First-principles data

transition state in the aqueous cleavage of the Al-N bond of Al(OH)2(H2O)-NHAl(OH)2(H2O) (a cluster model of AlN) by HCl, 3 further explicit waters, etchant at 1 mol/L, its parts already together, direct path with no adduct; at this point: Al-Cl forms and Al-N breaks
functional: ωB97M-V/SMD//B3LYP-D4
WBI(Al–N_leaving): 0.09
intrinsic atomic orbital (IAO) charge on the Al center: 1.37 e
intrinsic atomic orbital (IAO) charge of the departing nitrogen: -1.08 e
Wiberg index for the partially formed Al-Cl bond: 0.72